Calculated properties

At the BEEF-vdW level, Mg5Pd4Ni (space group P4/mmm, No. 123) (remark: doubtful) shows an electronic DOS in a window of about ±0.2 eV centered on the Fermi energy of 0.343 states/eV per atom. At the PBEsol level, the Sc3Ru2Co (010) surface (space group Cmmm, No. 65) (19.9 Å thick) shows an electronic DOS in a window of about ±0.2 eV centered on the Fermi energy of 0.791 states/eV per atom. At the PBEsol level, the Y2PTe (11-20) surface (space group P63/mmc, No. 194) (10.1 Å thick) shows an electronic DOS in a window of about ±0.2 eV centered on the Fermi energy of 0.324 states/eV per atom. At the HSEsol level, the Ca2AgCu2 (010) surface (space group C2/c, No. 15) (11.1 Å thick) shows an electronic DOS in a window of about ±0.2 eV centered on the Fermi energy of 0.429 states/eV per atom.